Computed values

Formula & Symmetry & System & Method & Result \\
\hline
IrNiAg$_{2}$Al$_{6}$ & #38 & - & r2SCAN & ΔE$_{f}$ -0.29 eV atom⁻¹ \\
Hf3Sc3CoSb2 & P-62m & - & rSCAN & cell volume per atom 21.2 Å3/atom \\
In$_{5}$PSb$_{4}$ & #82 & at 3 GPa & HSE06 & computed minimum vertical band gap 0.770 eV \\
Sr2Pt3AuGa4 & P-4m2 & - & r2SCAN & mean density of states in a window of roughly ±0.2 eV centred on E$_{F}$ 0.462 states/eV per atom \\